Computed values

Within r2SCAN+rVV10, RuO4 adsorbed on bare β-Si3N4(0001) (coverage 0.67 per nm², intact) (remark: not fully relaxed; the surface is metastable, as it has a lower form) is found to have an E_def(surface) of 3.31 eV, a molecular deformation energy on adsorption of 5.72 eV, an interaction energy between the deformed adsorbate and the deformed surface of -15.57 eV, a nonlocal dispersion contribution to the adsorption energy of -0.42 eV, a ΔZPVE upon adsorption of 0.06 eV and a highest-frequency harmonic mode of the adsorbate of 1019 cm-1.
Within r²SCAN, a Ga atom (bonded to 5 O; 2.83 Å from the defect) at interstitial H (charge +1; as a hydroxyl; nearest metals Zn at 2.4 Å, Ga at 2.5 Å, Ga at 2.8 Å, Ga at 2.8 Å and Ga at 2.9 Å) in amorphous Ga-Zn oxide (Ga:Zn = 2:1) (remark: not checked against measurements; a learned potential made the glass; includes a lasting rearrangement of the glass; without the cell's charged background, about 0.2 eV higher per unit of positive charge; with the core hole its sign may differ) is found to have a Ga 1s XPS binding energy shift (initial-state approximation) referenced to the mean of all Ga sites in the defect-free film of -0.06 eV and an initial-state contribution to the Ga 1s binding energy shift, referenced to the same atom with no defect present of 0.04 eV.
Within r2SCAN+rVV10 on rev-vdW-DF2 geometries, an ordered monolayer of the amine C10H6F17N (R-NH2 → RNH2*, R = 1H,1H,2H,2H-perfluorodecyl) on clean RuAl(110) surface (remark: not checked against measurements; r2SCAN+rVV10's magnetism here may be an artefact; a small difference, which magnifies errors) is found to have a reaction energy per additional molecule as coverage goes from 2.28 to 2.66 nm⁻² (negative if favourable) of -1.4 eV and a reaction energy per additional molecule as coverage goes from 2.66 to 3.19 nm⁻² (negative if favourable) of -2.3 eV.
The reaction NH3(g) + CH3* → NH2* + CH4(g) (exchange with a surface group; the molecule's H atom bonds to the surface group's C atom, and the rest of the molecule stays on the surface) at a surface Sc atom next to N on otherwise clean (10-10)-oriented GaN surface (co-adsorbed H on an adjacent N, slab supercell with 1.32 nm² surface area per side) was studied in transition-state theory on HSE06-D3(BJ)//r2SCAN+rVV10 (remark: not checked against measurements), where its log10 of the rate constant in s⁻¹ from the adsorbed state at 700 °C equals 10.3, its log10 of the rate constant in s⁻¹ from the adsorbed state at 900 °C equals 10.7 and its log10 of the rate constant in s⁻¹ from the adsorbed state at 1100 °C equals 11.0.
Within rev-vdW-DF2 on r2SCAN+rVV10 geometries, the reaction La-O + HCl → La-Cl + H-O of one molecule with one La-O bond in amorphous phase of LaAlO₃ (minimum over the sampled bonds of this type) (remark: the same calculation in r2SCAN+rVV10 missed its lab check on reaction energies; a learned potential made the glass; the search is unsure in glasses with a metal) is found to have a reaction energy ΔE referenced to the isolated molecule and the bare glass, negative if favorable of -1.36 eV.
V on Ru's site in RuSi (Pm-3m) was studied in RPBE on r2SCAN geometries (remark: not checked against measurements; the lone guest isn't fully relaxed), where its solution energy of V relative to bulk V and bulk Ru equals 1.01 eV.
The band of the rock of CH3 bonded to C (the 2nd highest in wavenumber of 4 such; one mode per cell) at the reacting site before the step O-AlMe(OiPr)* + H2O → O-Al(OH)(OiPr)* + CH4 (earlier: AlMe2(OiPr) monomer binds at O-H and loses Me as CH4) on amorphous InGaZnO₄ surface model (OH coverage = 6.9 nm⁻²) (1.2 nm² surface cell) was studied in r2SCAN+rVV10 (remark: such values missed their lab check in r2SCAN+rVV10; one small patch, and a learned potential made the glass), where its harmonic vibrational frequency equals 1132 cm-1.
Within r2SCAN+rVV10, the etch step CH3F(g) → CH3 (on 1 O) + F (on 1 Ge) (CH3F breaking its C-F bond) on pristine rutile GeO₂(110) (cell area 1.07 nm²) (remark: sensitive to the slab's thickness) is found to have an out-of-plane dipole change per cell with the reaction products still adsorbed (relative to the surface before reaction, positive outwards) of 0.28 e Å.